Computed values

formula & space group & case & lab value & functional & electronic DOS in a window of about ±0.2 eV centered on the Fermi energy [states/eV per atom] & spin polarization around the Fermi energy [%] & largest atomic spin magnetic moment [μ_B] & ΔE vs. the undeformed cell [meV per atom] & average of the two in-plane principal stresses (tension taken as positive) [GPa] \\
\hline
orthorhombic SrRuO3 & Imma, orthorhombic & under biaxial strain of +3% in the (001) plane & unstrained SrRuO3 (perovskite, Pnma): ordered moment = 1.4 μB (for Ru, neutron diffraction) & DFT-PBEsol & 0.469 & -33.23 & 0.963 & 17.13 & 7.536 \\